Calculated properties

When the decomposition of surface-bound SiBr3 to surface-bound SiBr2 and bromine adatom on Mo(111) is calculated with harmonic transition-state theory on RPBE//rev-vdW-DF2, the log10 of the forward rate constant in s⁻¹ (200 °C) is 11.5, the log10 of the forward rate constant in s⁻¹ (300 °C) is 11.7, the log10 of the forward rate constant in s⁻¹ (400 °C) is 11.9 and the log10 of the backward rate constant in s⁻¹ (300 °C, per site at unit coverages) is 3.1.
We ran harmonic transition-state theory on rev-vdW-DF2 on Al(CH3)3(a) + RuF5(a) → Al(CH3)3F(a) + RuF4(a) on a Ru(0001) surface (remark: this method missed its lab check on barriers; a lower path, on which other bonds change too, may exist; no saddle, as the path falls straight to the products; further bonds break past the saddle) and found that its log10 of the forward rate constant in s⁻¹ (200 °C, per site at unit coverages) is 10.1, its log10 of the forward rate constant in s⁻¹ (300 °C, per site at unit coverages) is 10.6 and its log10 of the forward rate constant in s⁻¹ (400 °C, per site at unit coverages) is 10.9.